Simulation summary

RhPb4 [I422]; r2SCAN meta-GGA; mass density: 11.69 g cm⁻³; energy above the convex hull of competing phases: 91 meV per atom; cohesive energy of the solid: 3.35 eV per atom; density of states at the Fermi level: 0.58 per eV per atom
BaCu2As4 [I4/mmm]; r2SCAN meta-GGA; mass density: 5.92 g cm⁻³; energy above the convex hull of competing phases: 75 meV per atom; cohesive energy of the solid: 3.44 eV per atom; density of states at the Fermi level: 0.26 per eV per atom
Ba3Ca2Ge3 [I-42m]; r2SCAN meta-GGA; mass density: 4.37 g cm⁻³; energy above the convex hull of competing phases: 99 meV per atom; cohesive energy of the solid: 3.36 eV per atom; density of states at the Fermi level: 0.31 per eV per atom
lithium zinc nitride [P63mc]; rev-vdW-DF2; mass density: 4.22 g cm⁻³; energy above the convex hull of competing phases: 96 meV per atom; vs experiment: LiZnN (antifluorite type, F-43m): density = 4.61 g/cm³
Rb6HCl3 [P3m1]; r2SCAN+rVV10; mass density: 2.38 g cm⁻³; energy above the convex hull of competing phases: 31 meV per atom; cohesive energy of the solid: 2.51 eV per atom; density of states at the Fermi level: 0.17 per eV per atom
Ba2LaSb2 [P-3m1]; r2SCAN+rVV10; mass density: 4.51 g cm⁻³; energy above the convex hull of competing phases: 162 meV per atom; cohesive energy of the solid: 4.01 eV per atom
Sb(SO4)F [P-1]; r2SCAN+rVV10; mass density: 3.99 g cm⁻³; cohesive energy of the solid: 4.23 eV per atom
RbSb(PF6)F3 [R3m]; r2SCAN meta-GGA; mass density: 3.01 g cm⁻³; energy above the convex hull of competing phases: 41 meV per atom; cohesive energy of the solid: 4.02 eV per atom
LiIrPtIn4 [P4/mmm]; r2SCAN meta-GGA; mass density: 10.56 g cm⁻³; energy above the convex hull of competing phases: 0 meV per atom; cohesive energy of the solid: 3.93 eV per atom; density of states at the Fermi level: 0.37 per eV per atom
CaAuP [P63/mmc]; r2SCAN meta-GGA; mass density: 7.13 g cm⁻³; energy above the convex hull of competing phases: -86 meV per atom; cohesive energy of the solid: 3.98 eV per atom; density of states at the Fermi level: 0.05 per eV per atom
Sn3Sb2 [R-3m]; rev-vdW-DF2; mass density: 6.67 g cm⁻³; density of states at the Fermi level: 0.444 per eV per atom
iron tetraphosphide [P21/c]; r2SCAN meta-GGA; mass density: 4.18 g cm⁻³; energy above the convex hull of competing phases: 66 meV per atom; cohesive energy of the solid: 3.93 eV per atom; vs experiment: FeP4 (monoclinic, P21/c): density = 4.13 g/cm³ (298 K, X-ray density)
Li2ZrF6 [C2/c]; r2SCAN meta-GGA; mass density: 3.98 g cm⁻³; energy above the convex hull of competing phases: 37 meV per atom; cohesive energy of the solid: 5.22 eV per atom
mitrofanovite Pt3Te4; r2SCAN+rVV10; mass density: 10.97 g cm⁻³; energy above the convex hull of competing phases: -6 meV per atom; cohesive energy of the solid: 4.46 eV per atom; density of states at the Fermi level: 0.29 per eV per atom
LiY3SiSe6S [P21]; r2SCAN+rVV10; mass density: 4.99 g cm⁻³; energy above the convex hull of competing phases: 6 meV per atom; cohesive energy of the solid: 4.96 eV per atom
GaAlF6 [Imma]; r2SCAN meta-GGA; mass density: 2.94 g cm⁻³; energy above the convex hull of competing phases: 20 meV per atom; cohesive energy of the solid: 4.83 eV per atom
ThPtSb [P-6m2]; r2SCAN meta-GGA; mass density: 12.41 g cm⁻³; energy above the convex hull of competing phases: 132 meV per atom; cohesive energy of the solid: 5.87 eV per atom; density of states at the Fermi level: 0.41 per eV per atom
LiRhPdSn [F-43m]; r2SCAN meta-GGA; mass density: 9.29 g cm⁻³; cohesive energy of the solid: 4.20 eV per atom; density of states at the Fermi level: 0.483 per eV per atom
silver indium diselenide [R-3m]; r2SCAN+rVV10; mass density: 7.13 g cm⁻³; energy above the convex hull of competing phases: 23 meV per atom; cohesive energy of the solid: 3.28 eV per atom; vs experiment: AgInSe2 (I-42d): cohesive energy = 3.122 eV per atom (mass spectrometry); AgInSe2 (chalcopyrite, I-42d): density = 5.81 g/cm³ (X-ray)
zirconium dialuminide [Fd-3m]; r2SCAN meta-GGA; mass density: 4.57 g cm⁻³; cohesive energy of the solid: 4.90 eV per atom; density of states at the Fermi level: 0.211 per eV per atom; vs experiment: ZrAl2 (P63/mmc): density = 4.561 g/cm³ (X-ray density)
hexagonal niobium diboride; r2SCAN meta-GGA; mass density: 6.87 g cm⁻³; cohesive energy of the solid: 7.03 eV per atom; density of states at the Fermi level: 0.33 per eV per atom; vs experiment: density = 6.97 g/cm³ (hexagonal), cohesive energy = 7.05 eV per atom (hexagonal, atomization energy from thermochemical data at 298 K)
CaNiPF [P4/nmm]; r2SCAN meta-GGA; mass density: 4.18 g cm⁻³; energy above the convex hull of competing phases: 38 meV per atom; cohesive energy of the solid: 4.88 eV per atom; density of states at the Fermi level: 0.37 per eV per atom
KNaBe2F6 [P1]; r2SCAN+rVV10; mass density: 2.47 g cm⁻³; cohesive energy of the solid: 4.86 eV per atom
CsCuS2 [Cmcm]; r2SCAN meta-GGA; mass density: 3.28 g cm⁻³; cohesive energy of the solid: 3.32 eV per atom